{"formula": "α-quartz SiO₂(0001) surface with 9.7 F atoms/nm²", "case": "etch step (*O)2SiF2 + HF(g) + NH3(g) → (*O)SiF3 + *OH + NH3(g) (HF breaking the Si-O back bond, with NH3 as the proton's relay), 1.44 nm² cell", "xc": "HSE06-D3(BJ)//r2SCAN+rVV10 with a CCSD(T) cluster correction", "remark": "r2SCAN+rVV10 missed its lab check on barriers; a barrierless path may exist; a higher saddle may lie on the way; the saddle covers only a later part of the step", "activation energy relative to the start of the reaction path [eV]": 0.26, "barrier height relative to the separated reactants [eV]": -0.39}